DFT results

Sn2SSe in Amm2 | rev-vdW-DF2 | lattice constant a: 4.194 Å | lattice constant b: 4.186 Å | lattice constant c: 11.61 Å | density: 5.676 g/cm³ | mean distance to the nearest neighbour: 2.670 Å | shortest distance from Sn to its first shell of neighbours: 2.601 Å
NbYAs2Cl2 in P-6m2, No. 187 | LDA | density of states within about 0.2 eV of the Fermi level: 0.748 states/eV per atom
c-boron phosphide | GGA-PBEsol | theoretical band gap: 1.12 eV; vs experiment: band gap = 2.1 eV
Ag5AuCl6 in R3, No. 146 | GFN1-xTB (tight binding) (remark: without LO-TO splitting) | top optical phonon: 230 cm-1
ZrO2 in P42/nmc, +3% uniaxial strain along [110], other dimensions held | PBE0 | theoretical band gap: 6.16 eV; vs experiment: unstrained ZrO2 (tetragonal, P42/nmc): band gap = 5.8 eV
ordered InTe0.5S0.5 in Ima2, No. 46, at 2 gigapascals | r²SCAN | volume: 27.8 Å³/atom
hexaiododisilane (SiI3) in C2/m, No. 12, in the SiBr3 lattice | rev-vdW-DF2 | lowest optical phonon at the zone centre (negative if imaginary): 32.03 cm⁻¹
CuFe5O8 in R-3m, No. 166 | PET-OMat-S (machine-learned potential) (remark: not the ground state) | volume: 11.1 Å³/atom